According to r²SCAN+U, TaCrO5 (Pnma) has a local magnetic moment on Cr of 0.79 Bohr magnetons. At the r²SCAN+rVV10 level, MnHfTe4 (P2/m) shows a local magnetic moment on Mn of 3.75 Bohr magnetons and a local magnetic moment on Hf of 0.04 Bohr magnetons. At the DFT (r2SCAN) level, Co2Sc2Ge (Immm) shows a local magnetic moment on Sc of -0.30 Bohr magnetons, a local magnetic moment on Co of 1.14 Bohr magnetons and a local magnetic moment on Ge of 0.03 Bohr magnetons. At the r²SCAN+U level, ZnInMoF6 (P312) shows a local magnetic moment on Mo of 1.77 Bohr magnetons. At the r²SCAN+rVV10 level, C16H18Br2N2NiO2S4 (P-1) shows a local magnetic moment on N of 0.04 Bohr magnetons and a local magnetic moment on Ni of 1.45 Bohr magnetons. According to r²SCAN+U, TiCeSbO6 (P312) has a local magnetic moment on Ce of 0.96 Bohr magnetons. At the DFT (r2SCAN) level, GaIrNiFe (F-43m) shows a local magnetic moment on Fe of 3.23 Bohr magnetons, a local magnetic moment on Ni of 0.48 Bohr magnetons and a local magnetic moment on Ir of 0.44 Bohr magnetons. According to DFT (r2SCAN), Co2ZrSc (Fm-3m) has a local magnetic moment on Sc of -0.30 Bohr magnetons, a local magnetic moment on Zr of -0.32 Bohr magnetons and a local magnetic moment on Co of 1.30 Bohr magnetons.